{"formula": "titanium aluminide", "sg": "Pmma", "case": "Zr(Ti) (next to 6 Al and 6 Ti), 1 out of 16", "xc": "vdW-DF3-opt2", "remark": "doubtful: it includes the strain energy of another functional's geometry", "substitution energy [eV]": 0.2}
{"formula": "AgPt2S4", "sg": "I41/amd", "case": "Cl(S), 1 out of 16", "xc": "DFT (PBEsol)", "substitution energy [eV]": 0.2}
{"formula": "cinnabar cadmium telluride", "case": "Bi(Te), 1 out of 12", "xc": "hybrid DFT (HSE06)", "remark": "doubtful: it includes the strain energy of another functional's geometry", "substitution energy [eV]": 2.1}
{"formula": "rhombohedral nickel carbide", "case": "Si(C), 1 out of 8", "xc": "rev-vdW-DF2", "remark": "doubtful: it includes the strain energy of another functional's geometry", "substitution energy [eV]": 0.6}
{"formula": "IrCuGeS4", "sg": "Imma", "case": "Al(Ge), 1 out of 4", "xc": "hybrid DFT (HSE06)", "substitution energy [eV]": -1.2}
{"formula": "Ti2CrGe2", "sg": "P4/mbm", "case": "Zr(Ti), 1 out of 12", "xc": "PET-OMAD-S (machine-learned potential)", "substitution energy [eV]": 0.0}
{"formula": "Li3H3N2", "sg": "Pm", "case": "S(N) (4-fold site), 1 out of 8", "xc": "DFT (PBEsol)", "remark": "doubtful", "substitution energy [eV]": -0.7}
{"formula": "RhRuCaC2", "sg": "I-4m2", "case": "Pd(Ru), 1 out of 5", "xc": "DFT (PBEsol)", "substitution energy [eV]": 0.6}